First-principles data

Fe2Pt5Ni3 (space group P4/mmm, #123)
functional: DFT (PBEsol)
bulk elastic modulus: 238 GPa

MgSc2In (space group Pmmm, #47)
functional: r²SCAN+SOC
DOS within ~0.2 eV of E_F: 0.831 states/eV per atom
mean Fermi velocity ⟨v_F⟩: 2.728 10⁵ m/s

VMo4Si10 (space group I4/mmm, #139), Sb replacing Si (site 5 of 5), 10% Sb
functional: HSE06 hybrid DFT
DOS within ~0.4 eV of E_F: 0.097 states/eV per atom

In4As3Sb (space group P-4m2, #115), S replacing As (site 2 of 2), 1 in 12
functional: HSE06 hybrid DFT
remark: doubtful: it includes the strain energy of another functional's geometry
substitutional energy: 0.23 eV

Pd10AgAu (space group P4/mmm, #123)
functional: HSE06 hybrid DFT
computed band gap E_g: 0.00 eV

BaAuZnGa2(100) surface (space group I-4m2, #119), 4.6 Å film
functional: N12
remark: doubtful: it includes the strain energy of another functional's geometry
E_surf: 0.73 J m⁻²

TiGeO4 (space group Cm)
functional: HSE06 hybrid DFT
computed widest gap in the density of states around E_F: 4.218 eV
computed HOMO-LUMO gap: 4.218 eV

In2GaAl4P7 (space group Imm2, #44), Tl replacing In, 1 in 4
functional: vdW-DF3-opt1
remark: doubtful: it includes the strain energy of another functional's geometry
substitutional energy: 0.97 eV

HfTaTi2Se8 (space group C2/m, #12)
functional: SOGGA
computed band gap E_g: 0.00 eV

HfZrTi2Mn2Ru2 (space group P-4m2, #115)
functional: DFT (PBEsol)
mean atomic volume: 14.7 Å³ per atom

In4Se3S (space group P2/m, #10)
functional: PET-OMAD-S+D3(BJ) (machine-learned potential)
formation energy from the elements: -0.46 eV per atom

VMnAl2 (space group F-43m)
functional: DFT-LDA
remark: doubtful: the gap is so narrow that the bands may be inverted
conduction-band effective mass: 0.85 m₀